Computed values

Q: What does an estimate of Ce³⁺'s light (r2SCAN+U ΔSCF and a learned potential's force constants) give for lanthanum yttrium oxide (LaYO3) in Ibca?
A: The estimated Stokes shift of the Ce³⁺ emission is 0.52 eV and the estimated spectral width of each of the two luminescence bands of trivalent cerium at room temperature is 311 meV.

Task: estimate the r²SCAN result for a (0001) slab of Ba3Ca2As3 in P6_3/mcm.
Answer: molecular NH3 adsorption energy (DFT, r2SCAN) -0.90 eV

Q: What does r2SCAN+rVV10 give for a (203) slab of indium(I) chloride (InCl) in P4/nmm?
A: The E_surf is 0.23 J/m².

Task: estimate the r²SCAN result for KCu6AlAs2 in R-3m.
Answer: average volume per atom 16.2 Å3/atom